First-principles data

Crystal, Space group, System, Functional, Remark, Result
NbZnPt₂, No. 123, -, r2SCAN, without LO-TO splitting, highest zone-center phonon frequency 217 cm-1
KInCl₃, No. 146, "(0001)-plane biaxial strain: +1%, cell clamped out of plane", PBEsol, -, static dielectric constant 10.5
Ti2CSi, Pmc21, -, r2SCAN, -, computed band gap 0.00 eV
V₅Si, No. 65, -, r2SCAN, -, volume 13.0 Å³/atom
Li₂TaNbO₆, No. 44, -, LDA, doubtful: it includes the strain energy of another functional's geometry, formation energy -2.87 eV/atom
Pt₂CdZn, No. 123, -, MN15-L, -, density of states within about 0.2 eV of the Fermi level 0.201 states/eV per atom; mean Fermi velocity 12.35 10⁵ m/s
Zn₂GaAl, No. 12, at 12 gigapascals, mBEEF, -, density of states within about 0.2 eV of the Fermi level 0.274 states/eV per atom; mean Fermi velocity 14.28 10⁵ m/s
CoZn₃, No. 139, -, HSE06, "doubtful: a missing or small moment may come from starting with too little spin, or none; without LO-TO splitting", highest zone-center phonon frequency 220 cm-1